DFT results

The reaction Mo(MeCp)(CO)2(NO) → Mo(MeCp)(CO)(NO)* + CO (Mo(MeCp)(CO)2(NO) = dicarbonyl(methylcyclopentadienyl)(nitrosyl)molybdenum) at a full inhibitor layer of (dimethylamino)trimethylsilane (bound by SiMe3(NMe2) + H* → SiC3H9* + C2H7N; 2.7 per nm²), less one molecule per cell, on amorphous Al2O3 surface with an OH density of 7.2 nm⁻² (cell footprint 1.11 nm²) was studied in ωB97M-V//r2SCAN+rVV10 (remark: not checked against measurements; one patch of a glass that a learned potential made; the slab has a lower form), where its reaction energy (from the separated reactants to the adsorbed products) equals -1.15 eV and its reaction energy (from the separated reactants to the separated products) equals -0.75 eV.
Within r2SCAN+rVV10//rev-vdW-DF2, the elementary step Ru(C2H5)(CO)2* + * → Ru(C2H5)(CO)* + CO* on Ru(10-11) (remark: this method puts whole depositions too far uphill) is found to have a reaction energy (each species adsorbed separately) of -0.07 eV.
Within optB88-vdW//r2SCAN+rVV10, the reaction O-H* + Ta(NMe2)5 → O-Ta(NMe2)4* + HNMe2 (Ta(NMe2)5 = pentakis(dimethylamido)tantalum) at a full inhibitor layer of acetic acid (bound by AcOH + OH* → C2H3O2* + H2O; 3.4 per nm²), less one molecule per cell, on amorphous SiO2 with 4.1 OH per nm² (1.45 nm² cell) (remark: not checked against measurements; one patch of a glass that a learned potential made; the slab has a lower form) is found to have a reaction energy (from the separated reactants to the adsorbed products) of -0.91 eV and a reaction energy (from the separated reactants to the separated products) of -1.56 eV.
Within rev-vdW-DF2, the reaction Al(CH3)* → Al* + CH3* on Al-terminated Al3Ta(110) (remark: this method puts whole depositions too far uphill) is found to have a reaction energy (each species adsorbed separately) of -0.06 eV.